Calculations on δ-Lu₆UO₁₂ (at 300 K) with r2SCAN yield a phononic part of the thermal conductivity for heat flow along the crystallographic a axis of 4.7 W m⁻¹ K⁻¹, a lattice thermal conductivity along [010] of 4.7 W m⁻¹ K⁻¹ and a lattice thermal conductivity along the c axis of 6.4 W m⁻¹ K⁻¹.